{"compound": "FePtCuNi2", "space_group": "Pm", "system": "Pm order with 47% unlike pairs", "method": "r2SCAN", "calculated energy band gap [eV]": 0.00}
{"compound": "TaNbMo2", "space_group": "Pmmm", "method": "WC", "calculated energy band gap [eV]": 0.00}
{"compound": "TiSi2O6", "space_group": "C2", "system": "+1.2% uniaxial strain along [010]", "method": "PBEsol", "calculated energy band gap [eV]": 4.34}
{"compound": "WAlO4", "space_group": "C2/m", "system": "+3% biaxial strain in the (100) plane", "method": "GLLB-SC", "calculated energy band gap [eV]": 1.86}
{"compound": "Ti4In2Sn5Ge", "space_group": "Cm", "method": "HSE06", "calculated energy band gap [eV]": 0.00}
{"compound": "Mg2Zn4Se5Te", "space_group": "Cm", "system": "-1% biaxial strain in the (100) plane", "method": "PBEsol", "calculated energy band gap [eV]": 0.97}
{"compound": "PtCuF4", "space_group": "Immm", "system": "+1.5% uniaxial strain along [100]", "method": "PBEsol+DMFT", "calculated energy band gap [eV]": 0.00}
{"compound": "InAl3PSb3", "space_group": "R3m", "method": "OFR2", "calculated energy band gap [eV]": 0.50}
{"compound": "Fe9Co2Ni", "space_group": "P4/mmm", "method": "HSEsol", "calculated energy band gap [eV]": 0.00}
{"compound": "Tl2SnF2Cl4", "space_group": "C2/m", "system": "+2% biaxial strain in the (001) plane, other dimensions held", "method": "HSE06", "calculated energy band gap [eV]": 4.15}
{"compound": "GeBi2Se2Te2", "space_group": "R-3m", "method": "HSE12s", "calculated energy band gap [eV]": 0.00}
{"compound": "PbCoS2", "space_group": "P4/nmm", "system": "spins alternating (110) planes", "method": "AM05", "calculated energy band gap [eV]": 0.00}
{"compound": "CuInSn", "space_group": "P4/nmm", "method": "r²SCAN-L", "calculated energy band gap [eV]": 0.00}
{"compound": "Li8ZrSnO8", "space_group": "Amm2", "method": "GW (G0W0@HSE06)", "calculated energy band gap [eV]": 6.30}
{"compound": "SBr3", "space_group": "Cm", "method": "HSE06+D3", "calculated energy band gap [eV]": 2.28}
{"compound": "Fe3Cu", "space_group": "P4/mmm", "system": "on the lattice of Fe3Ir", "method": "r2SCAN", "calculated energy band gap [eV]": 0.00}